compound  symmetry  functional  calculated band gap Eg [eV]  experiment
Sc2Sr3O5Se  P4/mmm  DFT-HSE06  4.22  -
V2Rh3O10  P4_2/mnm  DFT-HSE06  0.00  -
Nb2SiO4  Fd-3m  DFT-HSE06  0.00  -
ZnHgF4  P2/c  DFT-HSE06  3.82  -
Sr3O6S  P-1  DFT-r2SCAN  4.04  -
ZnSnSb2 (zinc tin antimonide)  P-42c  r2SCAN+rVV10  0.00  ZnSnSb2 (chalcopyrite, I-42d): band gap 0.4 eV
CuSe4S2Br2  P-1  DFT-HSE06  1.34  -
Fe4MgCaO8  P-31m  DFT-HSE06  4.75  -
Ga2ZnSiN4  I-42m  DFT-r2SCAN  3.00  -
TiHf2N4  P2/c  DFT-r2SCAN  1.12  -
MoS2 (molybdenum disulfide)  P-62c  evGW0  1.63  -
Cd3PtO6H6F2  C2/m  DD-RSH-CAM with spin-orbit coupling  5.52  -